When LiCdPSe4(100) surface (space group I-4) (9.3-Å-thick slab) is calculated with HISS+SOC, the electron affinity is 3.44 eV.
When Ti3Pd3Ge2Si(10-10) surface (space group P-62m) (11.3-Å-thick slab) is calculated with DFT (r2SCAN), the density of states within about 0.2 eV of the Fermi level is 0.805 states/eV per atom.
When Te_{V} in tetragonal scheelite bismuth vanadate (1-in-4 replacement) is calculated with hybrid DFT (HSE06), the calculated widest gap near the Fermi level is 0.961 eV, the calculated gap between filled and empty levels is 0.926 eV, the net spin moment of the cell is 1 μB and the largest spin moment on one atom is 0.221 μB.
We ran HSE06+D3 on a 2D slab of ordered Sn0.8Ge0.2SSe (space group Cm) (1-layer slab) and found that its calculated band gap is 1.50 eV.